{"compound": "YInSe2", "space_group": "R3m", "method": "rVV10", "remark": "without LO-TO splitting", "top zone-centre optical mode [cm^-1]": 189}
{"compound": "intermetallic TiOsCoGa", "space_group": "F-43m, #216", "method": "vdW-DF3-opt2", "remark": "without LO-TO splitting", "top zone-centre optical mode [cm^-1]": 259}
{"compound": "barium strontium tin arsenide BaSrSn4As4", "space_group": "P2/m, #10", "system": "on the lattice of BaSrGe4As4", "method": "r2SCAN+rVV10", "remark": "without LO-TO splitting", "top zone-centre optical mode [cm^-1]": 222}
{"compound": "intermetallic TiPd2", "space_group": "I4/mmm, #139", "system": "+3% uniaxial strain along [100], other dimensions held", "method": "EAM (force field)", "remark": "without LO-TO splitting", "top zone-centre optical mode [cm^-1]": 218}
{"compound": "iron silicide Fe3Si", "space_group": "Fm-3m, #225", "system": "-0.8% uniaxial strain along [001]", "method": "PBEsol", "remark": "without LO-TO splitting", "top zone-centre optical mode [cm^-1]": 351}
{"compound": "intermetallic AlNb4", "space_group": "I4/m, #87", "system": "on the lattice of AlW4", "method": "PBEsol", "remark": "without LO-TO splitting", "top zone-centre optical mode [cm^-1]": 332}
{"compound": "hcp Sr", "space_group": "P63/mmc, #194", "method": "r²SCAN", "remark": "without LO-TO splitting", "top zone-centre optical mode [cm^-1]": 94}
{"compound": "intermetallic LaNi2Al3", "space_group": "P6/mmm, #191", "method": "MACE-MPA-0 (machine-learned potential)", "remark": "without LO-TO splitting", "top zone-centre optical mode [cm^-1]": 344}
{"compound": "intermetallic Sc2Co3Ga", "space_group": "R-3m, #166", "system": "at 2.5 GPa", "method": "CHGNet 0.3.0 (machine-learned potential)", "remark": "without LO-TO splitting", "top zone-centre optical mode [cm^-1]": 267}
{"compound": "Ge2Si4Ti2V", "space_group": "C222, #21", "method": "PBEsol", "remark": "without LO-TO splitting", "top zone-centre optical mode [cm^-1]": 391}
{"compound": "MgCd4Te5", "space_group": "R3m", "method": "PET-MAD-S 1.6 (machine-learned potential)", "remark": "without LO-TO splitting", "top zone-centre optical mode [cm^-1]": 271}
{"compound": "intermetallic TiRh2Zn", "space_group": "P4/mmm, #123", "method": "HSEsol", "remark": "without LO-TO splitting", "top zone-centre optical mode [cm^-1]": 313}
{"compound": "intermetallic Ta3Mo2Co", "space_group": "P4/mmm, #123", "method": "PET-OMat-S (machine-learned potential)", "remark": "without LO-TO splitting", "top zone-centre optical mode [cm^-1]": 232}
{"compound": "intermetallic TiRhCuGa", "space_group": "F-43m, #216", "method": "MACE-MPA-0 (machine-learned potential)", "remark": "without LO-TO splitting", "top zone-centre optical mode [cm^-1]": 207}
{"compound": "TlInS", "space_group": "Cmcm", "system": "-1.6% biaxial strain in the (001) plane", "method": "PBEsol", "remark": "without LO-TO splitting", "top zone-centre optical mode [cm^-1]": 210}
{"compound": "CaMg2Ag2", "space_group": "I4/mmm", "system": "+1% biaxial strain in the (100) plane", "method": "PBEsol", "remark": "doubtful: the k-mesh, or the interpolation on it, may be too coarse; without LO-TO splitting", "top zone-centre optical mode [cm^-1]": 281}